At the r2SCAN meta-GGA level, Li4ZnPF3 (space group Cmcm) shows a harmonic vibrational heat capacity per unit volume at 298 K calculated with r2SCAN of 3.18 MJ/(m³·K). At the derived from harmonic phonons (r²SCAN, with PBE+U's Born charges) level, vanadium monoxide (space group P63/mmc) shows a harmonic vibrational heat capacity per unit volume at 298 K calculated with r2SCAN of 3.32 MJ/(m³·K). At the r2SCAN meta-GGA level, Ni9Zn3Na4O16 (space group P-1) shows a harmonic vibrational heat capacity per unit volume at 298 K calculated with r2SCAN of 3.51 MJ/(m³·K).